First-principles data

Task: estimate the HSE06 hybrid DFT result for monoclinic perovskite NiO3Pr (remark: 4f levels left out).
Answer: calculated least direct gap 2.28 eV

Q: What does PBE0 give for perovskite potassium trifluoronickelate?
A: The calculated least direct gap is 7.00 eV and the density is 3.94 g/cm³.
In the lab, it shows a band gap of 6.2 eV (cubic perovskite, approximate value) and a density of 3.99 g/cm³ (perovskite).

Task: estimate the HSE06 hybrid DFT result for hexagonal AgKSe [#194].
Answer: calculated least direct gap 1.13 eV

Task: estimate the HSE06 hybrid DFT result for tetragonal ClHHg [#129].
Answer: calculated least direct gap 5.34 eV

Task: estimate the HSE06 hybrid DFT result for PbF3 [R-3].
Answer: calculated least direct gap 5.19 eV

Q: What does HSE06 hybrid DFT give for rhombohedral potassium hexafluorobismuthate(V) [#148]?
A: The calculated least direct gap is 5.48 eV, the density is 4.42 g/cm³ and the energy above competing phases is 12 meV/atom.

Q: What does HSE06 hybrid DFT give for monoclinic Cl4Cs2CuLi [#5]?
A: The calculated least direct gap is 4.32 eV.

Task: estimate the DFT (PBE) result for NaCrSe2 [R-3m].
Answer: calculated least direct gap 0.95 eV

Q: What does HSE06 hybrid DFT give for weberite-type NbNd3O7 [#63] (remark: 4f levels left out)?
A: The calculated least direct gap is 4.46 eV.

Task: estimate the HSE06 hybrid DFT result for Rb2Pb3O7 [C2/m].
Answer: calculated least direct gap 1.45 eV

Q: What does HSE06 hybrid DFT give for orthorhombic AgNa3S2 [#72]?
A: The calculated least direct gap is 3.58 eV.

Task: estimate the HSE06 hybrid DFT result for cubic CaMgPb [#216].
Answer: calculated least direct gap 0.98 eV

Q: What does r²SCAN+U give for Sm2MgCoO6 [P21/c] (remark: 4f levels left out)?
A: The calculated least direct gap is 1.82 eV.

Task: estimate the HSE06 hybrid DFT result for TlCuS [P4/nmm].
Answer: calculated least direct gap 1.54 eV and calculated band gap with spin-orbit coupling 0.54 eV

Task: estimate the HSE06 hybrid DFT result for orthorhombic CsF5H4 [#43].
Answer: calculated least direct gap 9.72 eV

Q: What does HSE06 hybrid DFT give for Sc2(CN2)3 [C2/m]?
A: The calculated least direct gap is 4.38 eV.

Task: estimate the HSE06 hybrid DFT result for cubic BaK4O12U3 [#229].
Answer: calculated least direct gap 3.91 eV

Q: What does HSE06 hybrid DFT give for rhombohedral I2InK [#166]?
A: The calculated least direct gap is 3.20 eV.

Q: What does HSE06 hybrid DFT give for CsRbO [F-43m]?
A: The calculated least direct gap is 3.42 eV, the density is 4.56 g/cm³ and the energy above competing phases is 55 meV/atom.

Q: What does optB86b-vdW give for monoclinic H3I3NP [#8]?
A: The calculated least direct gap is 1.88 eV.

Task: estimate the r²SCANh result for chalcopyrite magnesium silicon diphosphide.
Answer: calculated least direct gap 2.08 eV, density 2.28 g/cm³ and energy above competing phases -78 meV/atom
Experiment gives MgSiP2 (I-42d) a band gap of 2.03 eV (chalcopyrite, 298 K, pseudodirect, E perpendicular to c, photoconductivity) and a density of 2.296 g/cm³ (chalcopyrite, X-ray).

Q: What does HSE06 hybrid DFT give for orthorhombic BaSm2Te4 [#62] (remark: 4f levels left out)?
A: The calculated least direct gap is 1.34 eV.

Q: What does r²SCAN+U give for BiMnTaO6 [P312]?
A: The calculated least direct gap is 1.85 eV.

Q: What does r2SCAN meta-GGA give for cubic Cl6EuLiRb2 [#225]?
A: The calculated least direct gap is 0.42 eV.

Q: What does HSE06 hybrid DFT give for orthorhombic F5HfNa [#42]?
A: The calculated least direct gap is 8.18 eV, the density is 4.73 g/cm³ and the energy above competing phases is 114 meV/atom.

Q: What does r²SCANh give for Mg2ZnN2 [P-3m1]?
A: The calculated least direct gap is 2.02 eV and the density is 4.23 g/cm³.

Q: What does HSE06 hybrid DFT give for triclinic Li8O9Sb2 [#2]?
A: The calculated least direct gap is 4.31 eV.

Task: estimate the r2SCAN meta-GGA result for AgSnF6 [P-1].
Answer: calculated least direct gap 1.09 eV

Task: estimate the HSE06 hybrid DFT result for Rb2PdBiAs [Ama2].
Answer: calculated least direct gap 1.63 eV

Task: estimate the HSE06 hybrid DFT result for Fr2TaOF5 [I4mm].
Answer: calculated least direct gap 6.79 eV

Task: estimate the r2SCAN meta-GGA result for triclinic P4S14 [#2].
Answer: calculated least direct gap 2.59 eV

Q: What does HSE06 hybrid DFT give for rhombohedral O3PbRb2Sn [#160]?
A: The calculated least direct gap is 1.89 eV.